{"formula": "tetragonal Ba₂Pd₄PtBi₃ intermetallic", "sg": "P-4m2, no. 115", "xc": "r2SCAN+rVV10", "N(EF) including spin-orbit coupling [per eV per atom]": 0.62}
{"formula": "monoclinic La₆Ru₃Au intermetallic", "sg": "P2₁/m, no. 11", "xc": "r²SCAN", "N(EF) including spin-orbit coupling [per eV per atom]": 0.65}
{"formula": "tetragonal hafnium nickel silicide (HfNi₉Si₂)", "sg": "P4/mmm, no. 123", "xc": "r²SCAN", "N(EF) including spin-orbit coupling [per eV per atom]": 0.39, "cohesive energy per atom with spin-orbit coupling (SOC) [eV per atom]": 5.14}
{"formula": "Nd3Ni2Sn7", "sg": "Cmmm", "xc": "r²SCAN", "N(EF) including spin-orbit coupling [per eV per atom]": 0.29}
{"formula": "tetragonal Ti₄RuBi₂ intermetallic", "sg": "I4/mcm, no. 140", "xc": "r²SCAN", "N(EF) including spin-orbit coupling [per eV per atom]": 0.49}
{"formula": "hexagonal hafnium silicide (Hf₅Si₄)", "sg": "P6₃/mcm, no. 193", "xc": "r²SCAN", "N(EF) including spin-orbit coupling [per eV per atom]": 0.36, "cohesive energy per atom with spin-orbit coupling (SOC) [eV per atom]": 6.17}
{"formula": "cubic Au₄Zn₃ intermetallic", "sg": "Im-3m, no. 229", "xc": "r²SCAN", "N(EF) including spin-orbit coupling [per eV per atom]": 0.30}
{"formula": "Rb4ScU3S8", "sg": "R-3m", "xc": "r2SCAN+rVV10", "N(EF) including spin-orbit coupling [per eV per atom]": 0.18}
{"formula": "tetragonal TaNb₂Mn intermetallic", "sg": "I4/mmm, no. 139", "xc": "r²SCAN", "N(EF) including spin-orbit coupling [per eV per atom]": 0.67, "cohesive energy per atom with spin-orbit coupling (SOC) [eV per atom]": 5.83}
{"formula": "orthorhombic Ca₃Ag₂Sn₃ intermetallic", "sg": "Cmcm, no. 63", "xc": "r²SCAN", "N(EF) including spin-orbit coupling [per eV per atom]": 0.38}
{"formula": "tetragonal HfNiRh₂ intermetallic", "sg": "P4/mmm, no. 123", "xc": "r²SCAN", "N(EF) including spin-orbit coupling [per eV per atom]": 0.78, "cohesive energy per atom with spin-orbit coupling (SOC) [eV per atom]": 5.97}
{"formula": "TiTa2", "sg": "P42/mnm", "xc": "r²SCAN", "N(EF) including spin-orbit coupling [per eV per atom]": 0.99, "cohesive energy per atom with spin-orbit coupling (SOC) [eV per atom]": 6.52}